Computed values

crystal & symmetry & theory & result & measured \\
\hline
calcite-type scandium borate & - & r²SCAN+U & calculated smallest direct band-gap energy E$_g$,dir 4.80 eV & - \\
Gd$_2$ZrO$_5$ & P2$_1$/c, #14 & HSE06 hybrid DFT & calculated smallest direct band-gap energy E$_g$,dir 5.53 eV; density 7.30 g/cm3; ΔE vs. competing phases 39 meV/atom & - \\
cubic scandia & - & PBE0 & calculated smallest direct band-gap energy E$_g$,dir 6.47 eV; density 3.86 g/cm3; ΔE vs. competing phases -992 meV/atom & band gap 6.0 eV (cubic), density 3.86 g/cm³ (calculated theoretical (pore-free) density) \\
Sb$_2$Te$_2$S & R$\bar{3}$m, #166 & HSE06 hybrid DFT & calculated smallest direct band-gap energy E$_g$,dir 0.45 eV & - \\
BiSnO2Cl & Cmcm & HSE06 hybrid DFT & calculated smallest direct band-gap energy E$_g$,dir 2.30 eV & - \\
BaAl4Se7 & Pmn21 & HSE06 hybrid DFT & calculated smallest direct band-gap energy E$_g$,dir 3.54 eV; calculated fundamental gap including spin–orbit effects 3.39 eV & - \\
NiSbS$_3$ & C2/m, #12 & HSE06 hybrid DFT & calculated smallest direct band-gap energy E$_g$,dir 0.93 eV & - \\
ordered ZrSe$_{1.5}$S$_{1.5}$ & Pm, #6 & HSE06 hybrid DFT & calculated smallest direct band-gap energy E$_g$,dir 1.24 eV; calculated fundamental gap including spin–orbit effects 1.11 eV & - \\